HSE06 on r²SCAN geometries predicts that a Ga atom (bonded to 4 O at 1.81 to 1.93 Å) in amorphous phase of InGaZnO4 (270 K/ps quench) (defect-free, quenched sample 6) (remark: such values missed their lab check; a learned potential made the glass) has a ⁷¹Ga quadrupole coupling C_Q (eQV_zz/h) of 18.2 MHz.